First-principles data

With r²SCAN+rVV10 with HSE06 band edges, we obtain for a film of Cu (111) on Mg-terminated cubic perovskite-structured KMgF3 (001) a ΦBn of 5.00 eV.
Calculations on a film of Nb5Se4 (100) on Al2TiO5 (010), coincidence cell 3 with r²SCAN+rVV10 (remark: this method failed a lab check: work of separation) yield a work of interfacial separation of 0.641 J/m^2.
Calculations on the AlAs0.5625P0.4375/AlAs0.9375P0.0625 heterojunction, coherently strained to (001)-oriented GaAs with HSE06+SOC yield a CBO (second layer − the first layer) of 0.194 eV, a VBO (first layer − the second layer) of -0.121 eV, a calculated bandgap of the first layer of 1.91 eV and a calculated bandgap of the second layer of 1.99 eV.
Calculations on CdIn2GeN4 [I-42m] with QSGW yield a minimum direct band gap (QSGW) of 1.79 eV.
With r²SCAN+rVV10, we obtain for a film of Cu (110) on NiBr2 (0001) (remark: this method failed a lab check: work of separation) a work of interfacial separation of 0.718 J/m^2.
With r²SCAN+rVV10 with HSE06 band edges, we obtain for F-43m GaAs(111)B on P41212 TeO2(100) a VBO (film − the substrate) of 2.51 eV and a CBO (film − the substrate) of -0.306 eV.
Calculations on a film of Co (0001) on rock salt-structured KCl (001) with r²SCAN+rVV10 (remark: this method failed a lab check: a work of adhesion's change between two substrates) yield a work of separation (WoS) of 0.410 J/m^2, an adhesion energy Wad (capped at twice the metal's surface energy) of 0.407 J/m^2 and a θc of 147 °.
With r²SCAN+rVV10, we obtain for P63/mmc NiSb(10-10) on P-43m Cu3NbSe4(100) a smallest cross-interface atomic separation of 2.48 Å.